[hybrid DFT (HSE06)] Fr2SiCl6 in Fm-3m, neutral V_{Cl} defect, 36-atom simulation cell, with respect to the elemental phases (remark: doubtful: it includes the strain energy of another functional's geometry): defect formation energy = 2.81 eV
[DFT (LDA)] MgZnTe2 in Pnma, neutral V_{Zn} defect, 32-atom simulation cell, with respect to the elemental phases (remark: doubtful: it includes the strain energy of another functional's geometry): defect formation energy = 2.40 eV
[DFT (r2SCAN)] Co2Al5 in P63/mmc, neutral Al_{Co} defect (6-fold site), 28-atom supercell, Co-rich conditions: defect formation energy = 4.35 eV
[PET-MAD-S 1.6 (machine-learned potential)] Rb2NaNbOF5 in I4mm, neutral Rb vacancy, 30-atom cell, from the pure elements: defect formation energy = 1.34 eV
[DFT (PBEsol)] Ca3Cu3Zn8 in C2/m, neutral V_{Zn} defect (5-fold site), 28-atom simulation cell, with respect to the elemental phases: defect formation energy = 1.07 eV
[PET-OMAD-S (machine-learned potential)] In6AlSb7 in Imm2, neutral V_{In} defect (site 3 of 3), 28-atom simulation cell, with respect to the elemental phases: defect formation energy = 2.29 eV
[hybrid DFT (HSE06)] Pd7Ag5 in Pmm2, neutral V_{Ag} defect (next to 5 Ag and 7 Pd), 36-atom supercell, Pd-rich conditions (remark: doubtful: it includes the strain energy of another functional's geometry): defect formation energy = 1.18 eV
[r2SCAN+rVV10] TiNi4Au in F-43m, neutral V_{Ni} defect, 24-atom simulation cell, with respect to the elemental phases: defect formation energy = 1.43 eV
[r2SCAN+SOC] Ba2CaAu in P4/mmm, neutral V_{Au} defect, 32-atom simulation cell, with respect to the elemental phases (remark: doubtful: it includes the strain energy of another functional's geometry): defect formation energy = 1.67 eV
[PET-MAD-S 1.6 (machine-learned potential)] Sr4SnP in P4/mmm, neutral Sn_{P} defect, 24-atom simulation cell, with respect to the elemental phases: defect formation energy = 0.70 eV
[DFT (r2SCAN)] FePd3 in I4/mmm, neutral Pd-on-Fe antisite, 32-atom cell, Fe-rich (remark: doubtful: it includes the strain energy of another functional's geometry): defect formation energy = 0.66 eV
[DFT (PBEsol)] Sc8As3Te3Se in R-3m, neutral V_{Te} defect, 30-atom simulation cell, with respect to the elemental phases: defect formation energy = 3.34 eV